DFT results

crystal, space group, system, method, remark, substitution energy E_sub [eV]
SrMg4Pd2, P42/mnm, "Au substituting for Pd, 1 in 8", DFT-r2SCAN, -, -0.23
rhombohedral Au3 Ni3 Te8, R-3m, "Au-site Bi (BiAu) (6-fold site), site fraction 1/6", DFT-HSE06, -, 0.18
monoclinic Mo1 Si8 V2 W1, P2/m, "vanadium-site Hf (Hf_V) (site 2 of 2), site fraction 1/4", TM, doubtful: it includes the strain energy of another functional's geometry, 0.79
CdZn5SSe5, P3m1, "In substituting for Zn (site 1 of 5), 1 in 15", SevenNet-0+D3(BJ) (machine-learned potential), -, 0.47
tetragonal Ru1 V2, I4/mmm, "Ru-site Fe (Fe_Ru), site fraction 1/9", DFT-PBEsol, -, 0.53
InGaAl2P4, P2221, "Se substituting for P (next to 4 Al), 1 in 16", DFT-PBEsol, -, 0.53
Mg2PdGa3, P63/mmc, "Cd substituting for Ga, 1 in 18", DFT-HSE06, -, 0.44
monoclinic O4 Rh1 Ta1, P2/c, "Rh-site Mn (MnRh), site fraction 1/4", r2SCAN+rVV10, -, -3.00
rhombohedral C3 Hf4 Mo1 N2, R-3m, "N-site B (BN), site fraction 1/6", DFT-r2SCAN, doubtful, 2.68
tetragonal Ta5 W3, P4/mmm, "Ta-site Zr (ZrTa) (site 3 of 3), site fraction 1/20", MACE-MPA-0 (machine-learned potential), -, 0.71
hexagonal Pt1 Te1, P63/mmc, "Pt-site Sb (SbPt), site fraction 1/16", DFT-r2SCAN, doubtful: two programs disagree under PBEsol, 1.30
orthorhombic C1 Ge5 Si2, Cmm2, "C-site N (NC), site fraction 1/4", r2SCAN+D3(BJ)-ATM, -, -0.02
tetragonal Al5 Ga1 P6, P-4m2, "Al-site Zn (ZnAl) (site 3 of 3), site fraction 1/20", DFT-HSE06, doubtful: it includes the strain energy of another functional's geometry, 2.01
tetragonal Ni6 Sb1 Te2, I4mm, "Te-site Se (SeTe) (8-fold site), site fraction 1/8", DFT-r2SCAN, -, -0.03
tetragonal Fe1 Pt2 Zn1, P4/mmm, "Fe-site Au (AuFe), site fraction 1/8", DFT-r2SCAN, -, 1.02
L12 TaCo3, Pm-3m, "Co-site Re (ReCo), site fraction 1/24", DFT-PBEsol, -, 0.82